Calculated properties

TaMoRuCoRh4 in Amm2
functional: MACE-MPA-0 (machine-learned potential)
heat of formation: -0.31 eV per atom

Hg2ZnS3 in Cmc21, (100) facet, film thickness 6.0 Å
functional: r2SCAN meta-GGA
ionization energy: 6.03 eV

CrFe2AlB4 in Pmmm
functional: PBEsol+DMFT
long-time d-shell moment in the paramagnet (maximum over sites): 0.809 μB
instantaneous d-shell moment (maximum over sites): 1.917 μB

LaRhPdP2 in P4/nmm
functional: OFR2
density of states within about 0.2 eV of the Fermi energy: 0.394 states/eV per atom

K2NaCuF6 in Fm-3m
functional: optB88-vdW
maximum site-projected spin moment: 1.052 μB

Sc3Ru2Cu in P4/mmm
functional: PET-OMat-S (machine-learned potential)
V/N: 16.8 Å³/atom

Co2Hf3Ge4 in C2/m, (010) facet, film thickness 7.9 Å
functional: HSEsol
computed band gap E_g: 0.00 eV

Sc2AuAl3 in P63/mmc, (10-10) facet, film thickness 4.6 Å
functional: BEEF-vdW
remark: doubtful: it includes the strain energy of another functional's geometry
E_surf: 1.39 J/m^2

KVCl6 in F-43m, Mo_V defect, 1-in-4 replacement
functional: DFT (PBEsol)
net μ_spin per cell: 1 μB
maximum site-projected spin moment: 0.374 μB

Hf3GeO8 in P2/m, Zr_Hf defect (site 1 of 2), 1-in-6 replacement
functional: optB86b-vdW
computed largest eigenvalue gap in the neighborhood of the Fermi level: 2.557 eV
computed occupied-unoccupied gap: 2.557 eV

BaPdP in I41md, (100) facet, film thickness 10.9 Å
functional: r2SCAN meta-GGA
density of states within about 0.2 eV of the Fermi energy: 0.644 states/eV per atom

SnTaO3 in C2, (100) facet, film thickness 7.7 Å
functional: HSE12
remark: doubtful: it includes the strain energy of another functional's geometry
E_surf: 0.74 J/m^2

UHg2 in P6/mmm, (11-20) facet, film thickness 10.1 Å
functional: DFT (PBEsol)
net magnetic moment μ: 1.07 Bohr magnetons per atom

Ge2Si3C3 in Amm2
functional: SOGGA
density of states within about 0.4 eV of the Fermi energy: 0.123 states/eV per atom

Zr3RhPd2Al3 in P-62m
functional: BEEF-vdW
remark: doubtful: it includes the strain energy of another functional's geometry
heat of formation: -0.74 eV per atom

BaBi2O6 in Fddd
functional: DFT (PBEsol)
computed largest eigenvalue gap in the neighborhood of the Fermi level: 1.243 eV
computed occupied-unoccupied gap: 1.243 eV
observed: BaBi2O6 (P-31m): optical gap 1.93 eV (diffuse reflectance)

GaAlNAs in Pmn21, (100) facet, film thickness 6.9 Å
functional: mBEEF
ionization energy: 5.51 eV

Mn2Au10AlIn in I4/mmm
functional: MACE-MPA-0 (machine-learned potential)
Hill-averaged shear modulus G_H: 13.86 GPa
Hill Young's modulus E_H: 39.71 GPa
highest Γ-point phonon frequency of the simulation cell: 257.6 cm-1
ν_H: 0.432
v_L (polycrystal): 2.898 km s⁻¹
speed of sound (shear waves, polycrystal): 1.002 km s⁻¹

CuIn in C2/m, Ge_In defect (next to 6 Cu and 6 In), 1-in-15 replacement
functional: DFT-LDA
density of states within about 0.4 eV of the Fermi energy: 0.261 states/eV per atom

ZnRhF6 in R-3, Sb_Rh defect, 1-in-4 replacement
functional: r2SCAN meta-GGA
computed largest eigenvalue gap in the neighborhood of the Fermi level: 1.844 eV
computed occupied-unoccupied gap: 0.000 eV

La3MnGa3Ge2 in P-62m
functional: MACE-MPA-0 (machine-learned potential)
remark: not the ground state
min. optical phonon freq. at Γ (imag. as negative): 56.57 cm-1

Mg2GeO4 in I41/amd
functional: r2SCAN0
computed largest eigenvalue gap in the neighborhood of the Fermi level: 6.455 eV
computed occupied-unoccupied gap: 6.455 eV
observed: Mg2GeO4 (spinel, Fd-3m): optical gap 5.1 eV (film, spectroscopic ellipsometry)

Fe4GaAl5 in P4/mmm
functional: DFT (PBEsol)
lattice parameter along the a axis: 2.915 Å
c-axis length: 14.41 Å

AlB2-type MnB2 in P6/mmm, Li substituting for Mn, 1 in 8
functional: r2SCAN meta-GGA
remark: not the ground state
ΔE_sub: -0.09 eV

CaCo4In6 in I-42m, (001) facet, film thickness 14.3 Å
functional: HISS
net magnetic moment μ: 0.66 Bohr magnetons per atom

Sr2HfBiO6 in P21/c
functional: HSE06 hybrid DFT
remark: doubtful: a missing or small moment may come from starting with too little spin, or none
density of states within about 0.4 eV of the Fermi energy: 0.202 states/eV per atom

Cs2LaLuS4 in P-3m1, Hf_La defect, 1-in-4 replacement
functional: MVS
computed occupied-unoccupied gap: 0.000 eV

DyCd in Pm-3m, (110) surface, 5.3 Å film
functional: PBEsol+SOC
vacuum work function: 3.38 eV

PtPd3Ni4 in I4/mmm, (100) surface, 9.4 Å film
functional: DFT (PBEsol)
computed band gap E_g: 0.00 eV

MnFeSi in P-62m, (10-10) facet, film thickness 5.5 Å
functional: r2SCAN meta-GGA
computed band gap E_g: 0.00 eV

Mg14GaSn in P4/mmm, neutral Ga-on-Mg antisite (site 4 of 5), 32-atom cell
functional: r2SCAN meta-GGA
density of states within about 0.4 eV of the Fermi energy: 0.391 states/eV per atom

Mg4Hf2Ti2P3N5 in P1
functional: DFT (PBEsol)
remark: doubtful: the cell and its end members may not have kept one structure
energy of mixing ΔE_mix (reference states: Mg2HfTiN4 and Mg2HfTiP4, both in space group P-1): 256.6 meV per atom